bare W(110) slab, reaction [C8H17O3P]H* + Hf(NMe2)4 → [C8H17O3P]Hf(NMe2)3* + HNMe2 (Hf(NMe2)4 = tetrakis(dimethylamido)hafnium) at a full inhibitor layer of octylphosphonic acid (bound by OctPO3H2 → PC8H18O3* + ½ H2; 5.4 per nm²), less one molecule per cell,, simulation cell cross-section 1.48 nm² by optB88-vdW//r²SCAN+rVV10 (remark: not checked against measurements; from a constrained structure, not a true saddle; the reference layer relaxed to a lower form) -> transition-state energy (relative to the separated reactants) 5.12 eV, activation barrier (from the adsorbed state) 5.86 eV
bare Ru(0001) slab, reaction RuO4 → RuO3* + O* at a full inhibitor layer of (dimethylamino)dimethyl(octyl)silane (bound by SiMe2(nOct)(NMe2) → SiC12H28N* + ½ H2; 1.9 per nm²), less one molecule per cell,, simulation cell cross-section 1.57 nm² by optB88-vdW//r²SCAN+rVV10 (remark: not checked against measurements; the reference layer relaxed to a lower form) -> transition-state energy (relative to the separated reactants) -4.36 eV, shift of the transition-state energy by the inhibitor (inhibited less uninhibited surface, each at its best site) 0.20 eV
amorphous HfO2 surface with an OH density of 6.7 nm⁻², reaction O-H* + Hf(OiPr)4 → O-Hf(OiPr)3* + iPrOH (Hf(OiPr)4 = tetraisopropoxohafnium) at a full inhibitor layer of aniline (bound by aniline + OH* → C6H6N* + H2O; 4.2 per nm²), less one molecule per cell,, simulation cell cross-section 1.19 nm² by optB88-vdW//r²SCAN+rVV10 (remark: not checked against measurements; from a constrained structure, not a true saddle; one patch of a glass that a learned potential made; the true top may be higher) -> transition-state energy (relative to the separated reactants) -0.58 eV, shift of the transition-state energy by the inhibitor (inhibited less uninhibited surface, each at its best site) 2.02 eV
bare Cu(111), reaction [C6H5N]H* + AlEt3 → [C6H5N]AlEt2* + C2H6 (AlEt3 = triethylaluminium) at a full inhibitor layer of aniline (bound by aniline → C6H6N* + ½ H2; 5.4 per nm²), 1.48 nm² cell by r²SCAN+rVV10 (remark: not checked against measurements; a lower path may exist; from a constrained structure, not a true saddle) -> transition-state energy (relative to the separated reactants) 4.47 eV, activation barrier (from the adsorbed state) 5.02 eV
amorphous SiO2 surface with an OH density of 4.1 nm⁻², reaction O-[C3H9Si]* + NiCp2 → O-Ni(C5H5)* + [C3H9Si]C5H5 (NiCp2 = bis(cyclopentadienyl)nickel) at a full inhibitor layer of (dimethylamino)trimethylsilane (bound by SiMe3(NMe2) + H* → SiC3H9* + C2H7N; 2.8 per nm²), simulation cell cross-section 1.45 nm² by optB88-vdW//r²SCAN+rVV10 (remark: not checked against measurements; one patch of a glass that a learned potential made; the slab has a lower form) -> transition-state energy (relative to the separated reactants) 2.51 eV, activation barrier (from the adsorbed state) 3.26 eV, reaction energy (from the separated reactants to the separated products) 1.77 eV
clean (100) surface of TiN, reaction GaMe3 → C3H8Ga* + H* (by C-H scission, on the surface's metal atoms; GaMe3 = trimethylgallium) at a full inhibitor layer of aniline (bound by aniline → C6H6N* + ½ H2; 4.5 per nm²), simulation cell cross-section 1.78 nm² by r²SCAN+rVV10 (remark: not checked against measurements; from a constrained structure, not a true saddle) -> transition-state energy (relative to the separated reactants) 1.44 eV, activation barrier (from the adsorbed state) 1.94 eV, shift of the transition-state energy by the inhibitor (inhibited less uninhibited surface, each at its best site) 1.17 eV
amorphous Si3N4 with 4.3 NH2 and 4.3 NH per nm², carrying the product of N-H* + CoCp2 → N-Co(C5H5)* + CpH, reaction Co(C5H5)* + H2 → CoH(C5H5)* + H* (with that H on an atom that held the fragment), 1.16 nm² cell by HSE06-D3(BJ)//r²SCAN+rVV10 (remark: not checked against measurements; its edge-sharing tetrahedra may be unusually reactive; one patch of a glass that a learned potential made; the precursor's own reaction is doubtful; the reference surface relaxed to a lower form; the slab has a lower form) -> transition-state energy (relative to the separated reactants) 0.35 eV, reaction energy (from the separated reactants to the adsorbed products, with the surface annealed) -0.73 eV
bare Mo(110) slab, reaction AlCl3 → AlCl2* + Cl* at a full inhibitor layer of butanethiol (bound by BuSH → C4H9S* + ½ H2; 5.9 per nm²), simulation cell cross-section 1.54 nm² by optB88-vdW//r²SCAN+rVV10 (remark: not checked against measurements; from a constrained structure, not a true saddle; the inhibitors move aside, over an unknown barrier; the top may be a constrained point on the way into the layer) -> transition-state energy (relative to the separated reactants) 2.27 eV, shift of the transition-state energy by the inhibitor (inhibited less uninhibited surface, each at its best site) 4.68 eV